Calculated properties

| Formula | Symmetry | Case | Functional | Remark | Result |
|---|---|---|---|---|---|
| In32CP31(311) surface | P-43m | - | r²SCAN+rVV10 | - | E_surf 1.0 J/m^2 |
| HoSBr | Pmmn | start: r²SCAN | G0W0 from r²SCAN | 4f levels left out | lowest direct r2SCAN+G0W0 bandgap 4.68 eV; Eg,dir − Eg (G0W0 on r2SCAN) 0.00 eV |